{"compound": "luzonite AlGa3As4", "space_group": "No. 215", "method": "GFN1-xTB (tight binding)", "alloy formation enthalpy from the F-43m parent compounds AlAs and GaAs [meV/atom]": -22.85}